Calculated properties

DFT-r2SCAN gives a F_i-Ca_Ga pair in GaN (charge -1, C1 symmetry, local vibrational mode: the 9th highest of 9, in a phonon gap) a KE(defect F)/KE(mode) of 0.21, a fractional contribution to the mode kinetic energy from a Ca neighbour 2.18 Å away from the F of the defect of 0.10, a fraction of the mode's kinetic energy on one N atom 2.27 Å from the defect F atom of 0.03 and an angle between the c axis and the displacement of the defect F atom of 51 degrees.
DFT-r2SCAN gives a Si_C-S_C pair in 4H-SiC (4H polytype, charge 0, C1 symmetry, local vibrational mode: the 2nd highest of 3, in a phonon gap) a KE(defect Si)/KE(mode) of 0.44, an E_kin(atom)/E_kin(mode) for Si at 2.15 Å from the defect's Si (higher ratio of 2 such atoms) of 0.22, a fraction of the mode's kinetic energy on a Si atom 2.15 Å from the defect Si (smaller fraction of 2 such atoms) of 0.17 and an angle between the c axis and the displacement of the defect Si atom of 82 degrees.